Simulation summary

DFT-r2SCAN run on HI2NaO6 in #15 finished: average Bader charge of Na = 0.91 e, average Bader charge of H = 0.65 e, average Bader charge of I = 2.67 e, average Bader charge of O = -1.15 e